{"compound": "Pt_2/m-HfO2(-111) (clean surface)", "system": "most stable structure located, not reacted with the substrate", "method": "r2SCAN+rVV10", "remark": "this method missed its lab check; a lower structure may have been missed", "energy per atom relative to the bulk metal [eV]": 2.23, "binding energy per atom against free atoms (positive if bound) [eV]": 3.88}
{"compound": "Co_6/θ-TaN(0001):NH (1 ML, on the next N sites)", "system": "most stable structure located, not reacted with the substrate", "method": "r2SCAN+rVV10", "remark": "this method missed its lab check; rests on an intact structure that is metastable against reacting with the surface; the program warned about an electronic state; the slab's magnetism may be an artefact; an idealized termination; the reference is hcp Co, though this method puts fcc lower", "energy per atom relative to the bulk metal [eV]": 2.02}
{"compound": "Au_2 on ML 1T-HfS2", "system": "most stable structure located, not reacted with the substrate", "method": "rev-vdW-DF2", "remark": "the same calculation in r2SCAN+rVV10 missed its lab check", "energy per atom relative to the bulk metal [eV]": 1.53, "binding energy per atom against free atoms (positive if bound) [eV]": 1.84}
{"compound": "Mo_6 cluster on the bare TiN(111) surface with Ti as the outermost layer", "system": "most stable structure located, not reacted with the substrate", "method": "r2SCAN+rVV10", "remark": "this method missed its lab check; a larger cell may hold a lower, longer shape; the slab's magnetism may be an artefact", "energy per atom relative to the bulk metal [eV]": 1.00, "binding energy per atom against free atoms (positive if bound) [eV]": 4.99, "energy to split into adsorbed clusters of 4 and 2 atoms [eV]": 0.86, "energy to split into adsorbed clusters of 3 and 3 atoms [eV]": 1.39}
{"compound": "Cu5/(NH2 + H)/Si(100)-(2×1) (one pair on each dimer, all NH2 on the same side of the row)", "system": "most stable structure located, not reacted with the substrate", "method": "r2SCAN+rVV10", "remark": "this method missed its lab check; may include a change of the surface itself; an atom lies within the surface; rests on an intact structure that is metastable against reacting with the surface", "energy per atom relative to the bulk metal [eV]": 1.15, "binding energy per atom against free atoms (positive if bound) [eV]": 2.99, "energy to split into adsorbed clusters of 3 and 2 atoms [eV]": 0.93}
{"compound": "Rh_6 cluster adsorbed on a freestanding MoS2 monolayer with a top-side S vacancy concentration of 1/16", "system": "most stable structure located, not reacted with the substrate", "method": "GGA-PBEsol", "remark": "the same calculation in r2SCAN+rVV10 missed its lab check; rests on an intact structure that is metastable against reacting with the surface", "energy per atom relative to the bulk metal [eV]": 1.68, "binding energy per atom against free atoms (positive if bound) [eV]": 5.00}
{"compound": "Rh_5/RuO2(110) (clean surface)", "system": "most stable structure located, not reacted with the substrate", "method": "GGA-PBEsol", "remark": "the same calculation in r2SCAN+rVV10 missed its lab check; the slab's magnetism may be an artefact", "energy per atom relative to the bulk metal [eV]": 1.46, "binding energy per atom against free atoms (positive if bound) [eV]": 5.22, "energy to split into adsorbed clusters of 3 and 2 atoms [eV]": 2.60}
{"compound": "Mo_5 cluster on α-cristobalite SiO2(101) with 4.9 Si-CH3 groups per nm²", "system": "most stable structure located, not reacted with the substrate", "method": "GGA-PBEsol", "remark": "the same calculation in r2SCAN+rVV10 missed its lab check", "energy per atom relative to the bulk metal [eV]": 3.38, "binding energy per atom against free atoms (positive if bound) [eV]": 3.74}
{"compound": "Co_2/ZrN(100) (clean surface)", "system": "most stable structure located, not reacted with the substrate", "method": "r2SCAN+rVV10", "remark": "this method missed its lab check; the reference is hcp Co, though this method puts fcc lower", "energy per atom relative to the bulk metal [eV]": 1.55}
{"compound": "Ta_3/AlN(10-10) (clean surface)", "system": "most stable structure located, not reacted with the substrate", "method": "rev-vdW-DF2", "remark": "the same calculation in r2SCAN+rVV10 missed its lab check; the flat form isn't level", "energy per atom relative to the bulk metal [eV]": 2.33, "binding energy per atom against free atoms (positive if bound) [eV]": 5.92}
{"compound": "Mo_6 on ML 1T-PtSe2", "system": "most stable structure located, not reacted with the substrate", "method": "GGA-PBEsol", "remark": "the same calculation in r2SCAN+rVV10 missed its lab check; a larger cell may hold a lower, longer shape; rests on an intact structure that is metastable against reacting with the surface; a cluster reacted with the surface in this method; the flat form isn't level", "energy per atom relative to the bulk metal [eV]": 2.35, "binding energy per atom against free atoms (positive if bound) [eV]": 4.77, "energy to split into adsorbed clusters of 4 and 2 atoms [eV]": 4.85, "energy to split into adsorbed clusters of 3 and 3 atoms [eV]": 4.41}
{"compound": "Pd2 cluster on Ta(110)", "system": "most stable structure located, not reacted with the substrate", "method": "r2SCAN+rVV10", "remark": "this method missed its lab check; this method wrongly makes the bulk metal magnetic", "energy per atom relative to the bulk metal [eV]": -1.03}
{"compound": "Co_3/InP(110) (clean surface)", "system": "putative global minimum, including any reaction with the surface", "method": "r2SCAN+rVV10", "remark": "this method missed its lab check; an atom lies within the surface; it reacts with the surface, and a lower structure may well be missing; the reference is hcp Co, though this method puts fcc lower", "energy per atom relative to the bulk metal [eV]": 1.07}
{"compound": "a 6-atom Co cluster on Co(0001)", "system": "lowest form found, unreacted with the surface", "method": "r2SCAN+rVV10", "remark": "this method missed its lab check; a larger cell may hold a lower, longer shape; the reference is hcp Co, though this method puts fcc lower", "energy per atom relative to the bulk metal [eV]": 0.58}
{"compound": "a 2-atom Pd cluster on Ru(0001), with a quarter layer of O in hcp hollows (2×2)", "system": "lowest form found, unreacted with the surface", "method": "RPBE", "remark": "the same calculation in r2SCAN+rVV10 missed its lab check; this method wrongly makes the bulk metal magnetic", "energy per atom relative to the bulk metal [eV]": 0.51}
{"compound": "Pd3 cluster on Cu(100)", "system": "most stable structure located, not reacted with the substrate", "method": "RPBE", "remark": "the same calculation in r2SCAN+rVV10 missed its lab check; this method wrongly makes the bulk metal magnetic", "energy per atom relative to the bulk metal [eV]": 0.10}
{"compound": "Ru_5 adsorbed on pristine β-Mo2N(001)", "system": "most stable structure located, not reacted with the substrate", "method": "RPBE", "remark": "the same calculation in r2SCAN+rVV10 missed its lab check", "energy per atom relative to the bulk metal [eV]": 1.17, "binding energy per atom against free atoms (positive if bound) [eV]": 4.80}
{"compound": "Al_5 adsorbed on pristine β-Si3N4(0001)", "system": "most stable structure located, not reacted with the substrate", "method": "r2SCAN+rVV10", "remark": "this method missed its lab check; the surface is metastable, as it has a lower form", "energy per atom relative to the bulk metal [eV]": -0.76, "binding energy per atom against free atoms (positive if bound) [eV]": 4.50, "energy to split into adsorbed clusters of 3 and 2 atoms [eV]": -0.45}
{"compound": "Pd3 cluster on Mo(110)", "system": "most stable structure located, not reacted with the substrate", "method": "RPBE", "remark": "the same calculation in r2SCAN+rVV10 missed its lab check; this method wrongly makes the bulk metal magnetic", "energy per atom relative to the bulk metal [eV]": -0.71}
{"compound": "Re_4 cluster on monolayer WSe2", "system": "most stable structure located, not reacted with the substrate", "method": "GGA-PBEsol", "remark": "the same calculation in r2SCAN+rVV10 missed its lab check", "energy per atom relative to the bulk metal [eV]": 4.10, "binding energy per atom against free atoms (positive if bound) [eV]": 4.68}
{"compound": "Ru5 adsorbed on clean wurtzite ZnO(10-10)", "system": "most stable structure located, not reacted with the substrate", "method": "rev-vdW-DF2", "remark": "the same calculation in r2SCAN+rVV10 missed its lab check", "energy per atom relative to the bulk metal [eV]": 2.44, "binding energy per atom against free atoms (positive if bound) [eV]": 4.72}
{"compound": "Pd6 cluster on W(110)", "system": "most stable structure located, not reacted with the substrate", "method": "r2SCAN+rVV10", "remark": "this method missed its lab check; this method wrongly makes the bulk metal magnetic", "energy per atom relative to the bulk metal [eV]": -0.73}
{"compound": "Pd_5 cluster on the bare WC(0001) surface with W as the outermost layer", "system": "most stable structure located, not reacted with the substrate", "method": "r2SCAN+rVV10", "remark": "this method missed its lab check; a larger cell may hold a lower, longer shape; this method wrongly makes the bulk metal magnetic", "energy per atom relative to the bulk metal [eV]": -0.57}